rhombohedral Co3Cr2Sn2 [R3m], +2% biaxial strain in the (0001) plane by PBEsol => computed band gap 0.00 eV
rhombohedral ordered Hg0.75Zn0.25Te [R3m] by HSE12 => computed band gap 0.61 eV
In5AlP5Bi [P3m1] by vdW-DF-C09 (remark: doubtful: it includes the strain energy of another functional's geometry) => ΔE_f -0.13 eV atom⁻¹
tetragonal Cd8RhU2 [P4/mmm] by HSE06 => density of states N(E) averaged over approximately E_F ± 0.4 eV 0.489 states/eV per atom
orthorhombic CF3I [Cmce], at 1 GPa by r2SCAN+D3(BJ) (remark: without LO-TO splitting) => ω_max(Γ) 1174 cm-1
tetragonal Au4CdNi [P4/mmm] by MACE-MPA-0 (machine-learned potential) (remark: without LO-TO splitting) => ω_max(Γ) 163 cm-1
monoclinic S6V2Zn [C2/m] by rev-vdW-DF2 => ΔE_f -0.73 eV atom⁻¹
cubic Br6Cs2Ta [Fm-3m] by LAK (remark: doubtful: it includes the strain energy of another functional's geometry) => ΔE_f -1.70 eV atom⁻¹
SrPtGa2Ge [I4mm], at 10 GPa by r2SCAN => lattice constant a 4.173 angstrom, c-axis lattice parameter 10.64 angstrom, volumetric mass density 8.869 g/cm³, average nearest-neighbor distance 2.585 angstrom, mean distance between the germanium site and the 5 closest atoms 2.577 angstrom
orthorhombic Hf2Ru6Sc3Ta [Cmmm] by r2SCAN => ΔE_f -0.76 eV atom⁻¹
orthorhombic Mo4Pt4Ru4TaW3 [Immm], -3% biaxial strain in the (001) plane by HSE06 => average volume per atom 14.3 Å³/atom
orthorhombic Ag2HgPd4 [Immm] by HSE06 => average volume per atom 16.4 Å³/atom